formula	symmetry	case	functional	remark	result
Zn3Sn2Ge5P6	I-43m	-	r2SCAN meta-GGA	-	total magnetic moment per atom 0.00 Bohr magnetons per atom
CaGd3Tb4N8 (calcium gadolinium terbium nitride)	R-3m, no. 166	-	r2SCAN meta-GGA	4f moments left out; the magnetic order is undecided	site magnetic moment (max.) 6.91 μB; magnetisation μ0M 0.96 T; unsigned degree of spin polarisation at EF 99 %; lowest energy among non-FM spin configurations, referenced to FM 3 meV per magnetic atom
Zn2Be8PoTe9	Cm, no. 8	-	r²SCAN+rVV10	-	volume 23.7 Å³ per atom
MnCoAs (manganese cobalt arsenide)	Pnma, no. 62	-	r2SCAN meta-GGA	-	volume 13.3 Å³ per atom
KCu3Ni3Ga(P2O7)4	P2, no. 3	-	r²SCAN+U	-	volume 10.9 Å³ per atom
Co-Ru-Os-Ga compound Co4Ru2OsGa5	P4/mmm, no. 123	-	r2SCAN meta-GGA	-	site magnetic moment (max.) 0.80 μB; magnetisation μ0M 0.00 T; unsigned degree of spin polarisation at EF 0.00 %; lowest energy among non-FM spin configurations, referenced to FM -30 meV per magnetic atom
Bi2O2Te	I4/mmm, no. 139	(116) facet	r²SCAN+rVV10	-	surface energy γ 0.61 J/m2
PbZr2TiO8 (lead zirconium titanium oxide)	I-42m, no. 121	-	r2SCAN meta-GGA	-	mass density 6.80 g/cm^3; atomization energy per atom 6.35 eV/atom
inverse spinel NiGa2O4	Imma, no. 74	-	r2SCAN meta-GGA	-	E_f -1.85 eV/atom
PdVTe2 (palladium vanadium telluride)	Pmna, no. 53	scheme: MBD-FI, parts: layers	HSE06+MBD-FI (on r²SCAN+rVV10's structures)	-	E_exf (HSE06+MBD-FI) 27.6 meV/Å²
Cu2ZnSiSe4	P-42m, no. 111	-	r2SCAN meta-GGA	-	B0 72 GPa
Pb11In6SnTe12I6	P2, no. 3	-	HSE06 hybrid DFT	-	theoretical band gap Eg 0.48 eV